crystal  space group  system  method  remark  result
calcium gallium germanide Ca$_5$Ga$_4$Ge  P4/mmm  -  PBEsol  -  density of states within about 0.2 eV of the Fermi level 0.455 states/eV per atom
GeC  P-4m2  -  SCAN+rVV10  -  density of states within about 0.2 eV of the Fermi level 0.227 states/eV per atom
intermetallic ReFe  Pmma  with the lattice vectors of MnFe  PBEsol  -  density of states within about 0.2 eV of the Fermi level 0.763 states/eV per atom; mean Fermi velocity 4.783 10⁵ m/s
rock-salt GaTe  -  ε_[001] = +0.75%, uniaxial  HSE06  -  density of states within about 0.2 eV of the Fermi level 0.387 states/eV per atom; mean Fermi velocity 11.57 10⁵ m/s; energy relative to the unstrained cell -0.236 meV/atom; uniaxial stress, positive in tension -0.354 GPa
intermetallic TiAu$_8$  I4/mmm  -  HSE06  -  density of states within about 0.2 eV of the Fermi level 0.421 states/eV per atom
intermetallic Nb$_5$Ni$_3$  P4/mmm  -  r2SCAN  -  density of states within about 0.2 eV of the Fermi level 0.826 states/eV per atom
indium telluride In$_7$Te  Fm-3m  ε_[111] = +1.6%, uniaxial  r2SCAN  doubtful: the k-mesh, or the interpolation on it, may be too coarse  density of states within about 0.2 eV of the Fermi level 0.353 states/eV per atom; energy relative to the unstrained cell 1.043 meV/atom; uniaxial stress, positive in tension 0.792 GPa
TaWMo$_4$RhIr  Pmm2  -  SOGGA  -  density of states within about 0.2 eV of the Fermi level 1.141 states/eV per atom
calcium iridium gallium oxide Ca$_2$IrGaO$_6$  C2/m  +1.5% (010) biaxial strain, out-of-plane dimension fixed  PBEsol  -  density of states within about 0.2 eV of the Fermi level 0.542 states/eV per atom; spin polarisation near the Fermi level -38.77 %; largest spin moment on one atom 0.915 μB; energy relative to the unstrained cell 5.996 meV/atom; mean in-plane stress, positive in tension 5.959 GPa
intermetallic Ba$_2$Zn$_2$In  C2/c  -  r2SCAN  -  density of states within about 0.2 eV of the Fermi level 0.676 states/eV per atom; shear modulus (Hill average) 12.95 GPa; Young's modulus (Hill average) 33.79 GPa; Poisson's ratio (Hill average) 0.305; longitudinal speed of sound in a polycrystal 2.876 km/s; transverse speed of sound in a polycrystal 1.524 km/s
NbCrN  P4/nmm  -  MN12-SX  -  density of states within about 0.2 eV of the Fermi level 0.280 states/eV per atom
Tl4Se5Te  I4/m  at 1.5 GPa  HSE06  -  density of states within about 0.2 eV of the Fermi level 0.397 states/eV per atom
Zn8Ge  I4/mmm  -  PBEsol  -  density of states within about 0.2 eV of the Fermi level 0.283 states/eV per atom
K2NbRuO6  Fm-3m  -  LDA  -  density of states within about 0.2 eV of the Fermi level 0.526 states/eV per atom
Zn8Sn  I4/mmm  -  LDA  -  density of states within about 0.2 eV of the Fermi level 0.287 states/eV per atom
Ca$_2$Mo$_2$NO$_5$  P4/mmm  -  vdW-DF3-opt1  -  density of states within about 0.2 eV of the Fermi level 0.235 states/eV per atom
intermetallic Hf$_5$Fe  C2/m  -  PBEsol  -  density of states within about 0.2 eV of the Fermi level 1.076 states/eV per atom
In$_2$Ga$_2$BAs$_5$  R3m  biaxial ε$_∥$ = -4.5%, (0001) plane  MS0  -  density of states within about 0.2 eV of the Fermi level 0.032 states/eV per atom
Cd3PbS3Se  P4/mmm  -  PBEsol  -  density of states within about 0.2 eV of the Fermi level 0.147 states/eV per atom
Sm2ZnSi  P4/mmm  -  PBEsol  doubtful  density of states within about 0.2 eV of the Fermi level 4.160 states/eV per atom
BeZnPb2As4  I-42m  on the lattice of BeZnSn2As4  PBEsol  -  density of states within about 0.2 eV of the Fermi level 0.080 states/eV per atom
intermetallic TiVCr  Imma  -  HSEsol  -  density of states within about 0.2 eV of the Fermi level 0.575 states/eV per atom
ordered LaHg$_3$Si$_{0.5}$Ge$_{0.5}$  Amm2  with the lattice vectors of La$_2$Zn$_6$SiGe  r2SCAN+SOC  -  density of states within about 0.2 eV of the Fermi level 0.220 states/eV per atom
intermetallic BaCdPt  P4/nmm  -  HSE06  doubtful  density of states within about 0.2 eV of the Fermi level 0.213 states/eV per atom
La2PdMgSb2O2  P-4m2  -  PBEsol  -  density of states within about 0.2 eV of the Fermi level 0.328 states/eV per atom
Pd2CuAl4  R-3m  -  LDA  -  density of states within about 0.2 eV of the Fermi level 0.298 states/eV per atom
Ti6ZnGa  Pm-3  +3% biaxial strain in the (001) plane  LDA  -  density of states within about 0.2 eV of the Fermi level 0.980 states/eV per atom
silver rhodium selenide AgRhSe$_2$  R-3m  -  LDA  -  density of states within about 0.2 eV of the Fermi level 0.366 states/eV per atom; mean Fermi velocity 3.135 10⁵ m/s
intermetallic AlTiPt$_6$  P4/mmm  -  PBEsol  -  density of states within about 0.2 eV of the Fermi level 0.504 states/eV per atom
intermetallic Co$_3$Rh$_5$  P4/mmm  with the lattice vectors of Co$_3$Pd$_5$  LDA  -  density of states within about 0.2 eV of the Fermi level 1.673 states/eV per atom; spin polarisation near the Fermi level 0.30 %; largest spin moment on one atom 1.567 μB
titanium sulfide TiS$_2$  P6$_3$/mmc  -  LDA  -  density of states within about 0.2 eV of the Fermi level 0.434 states/eV per atom
intermetallic Mg$_4$Sc$_5$Ni  P4/mmm  -  r2SCAN  -  density of states within about 0.2 eV of the Fermi level 0.842 states/eV per atom